Calculated properties

[RPBE//r2SCAN+rVV10] α-Al2O3(0001) slab with a fluorinated surface holding 10.2 F per nm², reaction Al* + F* + Ga(NMe2)3(g) → Al(NMe2)* + GaF(NMe2)2(g) at a top Al atom (originally bonded to 3 F and 3 O), in a rebuilt form of the surface, 1.37 nm² cell (remark: not checked against measurements; the surface has many rebuilt forms, and lower ones may exist): reaction energy of ligand uptake = -0.50 eV